Simulation summary

compound & case & method & remark & adsorption energy E$_{ads}$ (negative = exothermic) [eV] \\
\hline
AlMeCl2 adsorbed on bare anatase TiO2(101) & coverage 0.86 per nm², intact & rev-vdW-DF2//r²SCAN+rVV10 & not checked against measurements; counts from the monomer, though the vapour can be largely dimers & -2.24 \\